Calculated properties

crystal & symmetry & theory & result \\
\hline
Al$_{2}$CTe & I-42d & r2SCAN & BTE-calculated LTC along the a axis at 300 K using r2SCAN 19.50 W/(m K); BTE-calculated b-direction phonon thermal conductivity κ$_{ph}$ at 300 K in r2SCAN 19.50 W/(m K); lattice thermal conductivity κ$_{L}$ in the c direction at 300 K from the phonon BTE with the r2SCAN functional 22.65 W/(m K); phonon mean free path at 50% cumulative lattice thermal conductivity at 300 K (BTE, r2SCAN) 187.6 nm; average LTC at 300 K excluding isotope scattering, from r2SCAN Boltzmann transport calculations 21.83 W/(m K); four-phonon contribution to the total scattering rate of heat-carrying phonons at 300 K (BTE, r2SCAN) 3.4 % \\
Ba$_{2}$Bi$_{2}$Te$_{5}$ & P-3m1 & r²SCAN+rVV10 & BTE-calculated LTC along the a axis at 300 K using r2SCAN 1.62 W/(m K); BTE-calculated b-direction phonon thermal conductivity κ$_{ph}$ at 300 K in r2SCAN 1.62 W/(m K); lattice thermal conductivity κ$_{L}$ in the c direction at 300 K from the phonon BTE with the r2SCAN functional 0.79 W/(m K); phonon mean free path at 50% cumulative lattice thermal conductivity at 300 K (BTE, r2SCAN) 16.2 nm; average LTC at 300 K excluding isotope scattering, from r2SCAN Boltzmann transport calculations 1.35 W/(m K); four-phonon contribution to the total scattering rate of heat-carrying phonons at 300 K (BTE, r2SCAN) 9.1 % \\
MgZn$_{4}$O$_{5}$ & P3m1 & r2SCAN & BTE-calculated LTC along the a axis at 300 K using r2SCAN 35.78 W/(m K); BTE-calculated b-direction phonon thermal conductivity κ$_{ph}$ at 300 K in r2SCAN 35.78 W/(m K); lattice thermal conductivity κ$_{L}$ in the c direction at 300 K from the phonon BTE with the r2SCAN functional 19.00 W/(m K); phonon mean free path at 50% cumulative lattice thermal conductivity at 300 K (BTE, r2SCAN) 76.7 nm; average LTC at 300 K excluding isotope scattering, from r2SCAN Boltzmann transport calculations 33.07 W/(m K); four-phonon contribution to the total scattering rate of heat-carrying phonons at 300 K (r2SCAN) 9.1 % \\
CaAs$_{2}$O$_{6}$ & P-31m & r²SCAN+rVV10 & BTE-calculated LTC along the a axis at 300 K using r2SCAN 23.15 W/(m K); BTE-calculated b-direction phonon thermal conductivity κ$_{ph}$ at 300 K in r2SCAN 23.15 W/(m K); lattice thermal conductivity κ$_{L}$ in the c direction at 300 K from the phonon BTE with the r2SCAN functional 8.82 W/(m K); phonon mean free path at 50% cumulative lattice thermal conductivity at 300 K (BTE, r2SCAN) 38.1 nm; average LTC at 300 K excluding isotope scattering, from r2SCAN Boltzmann transport calculations 18.53 W/(m K); four-phonon contribution to the total scattering rate of heat-carrying phonons at 300 K (BTE, r2SCAN) 3.0 % \\
Ba$_{2}$Lu$_{2}$O$_{5}$ & Ima2 & r2SCAN & BTE-calculated LTC along the a axis at 300 K using r2SCAN 2.43 W/(m K); BTE-calculated b-direction phonon thermal conductivity κ$_{ph}$ at 300 K in r2SCAN 2.55 W/(m K); lattice thermal conductivity κ$_{L}$ in the c direction at 300 K from the phonon BTE with the r2SCAN functional 2.65 W/(m K); phonon mean free path at 50% cumulative lattice thermal conductivity at 300 K (BTE, r2SCAN) 45.7 nm; average LTC at 300 K excluding isotope scattering, from r2SCAN Boltzmann transport calculations 2.54 W/(m K); four-phonon contribution to the total scattering rate of heat-carrying phonons at 300 K (BTE, r2SCAN) 9.5 % \\
CaBi$_{2}$Se$_{4}$ & R-3m & r²SCAN+rVV10 & BTE-calculated LTC along the a axis at 300 K using r2SCAN 3.16 W/(m K); BTE-calculated b-direction phonon thermal conductivity κ$_{ph}$ at 300 K in r2SCAN 3.16 W/(m K); lattice thermal conductivity κ$_{L}$ in the c direction at 300 K from the phonon BTE with the r2SCAN functional 0.92 W/(m K); phonon mean free path at 50% cumulative lattice thermal conductivity at 300 K (BTE, r2SCAN) 24.3 nm; average LTC at 300 K excluding isotope scattering, from r2SCAN Boltzmann transport calculations 2.43 W/(m K); four-phonon contribution to the total scattering rate of heat-carrying phonons at 300 K (BTE, r2SCAN) 7.4 % \\
BaSr$_{3}$O$_{4}$ & Pm-3m & r2SCAN & BTE-calculated LTC along the a axis at 300 K using r2SCAN 4.01 W/(m K); BTE-calculated b-direction phonon thermal conductivity κ$_{ph}$ at 300 K in r2SCAN 4.01 W/(m K); lattice thermal conductivity κ$_{L}$ in the c direction at 300 K from the phonon BTE with the r2SCAN functional 4.01 W/(m K); phonon mean free path at 50% cumulative lattice thermal conductivity at 300 K (BTE, r2SCAN) 22.6 nm; average LTC at 300 K excluding isotope scattering, from r2SCAN Boltzmann transport calculations 4.01 W/(m K); four-phonon contribution to the total scattering rate of heat-carrying phonons at 300 K (BTE, r2SCAN) 16.0 % \\
CaAlO(BO$_{3}$) & Ccc2 & r2SCAN & BTE-calculated LTC along the a axis at 300 K using r2SCAN 3.72 W/(m K); BTE-calculated b-direction phonon thermal conductivity κ$_{ph}$ at 300 K in r2SCAN 2.84 W/(m K); lattice thermal conductivity κ$_{L}$ in the c direction at 300 K from the phonon BTE with the r2SCAN functional 4.61 W/(m K); phonon mean free path at 50% cumulative lattice thermal conductivity at 300 K (BTE, r2SCAN) 26.5 nm; average LTC at 300 K excluding isotope scattering, from r2SCAN Boltzmann transport calculations 3.77 W/(m K); four-phonon contribution to the total scattering rate of heat-carrying phonons at 300 K (BTE, r2SCAN) 13.5 % \\